DFT results

* ZrPdAuIn [No. 216]: PBEsol+DMFT maximum dynamically screened moment of a d shell in the paramagnetic state 0.000 μB, largest instantaneous d-shell magnetic moment 0.716 μB, m*/m_band 1.006
* MgScIn₆ [No. 123]: GGA-PBEsol frequency of the lowest Γ-point optical mode (negative values denote imaginary frequencies) 55.16 cm⁻¹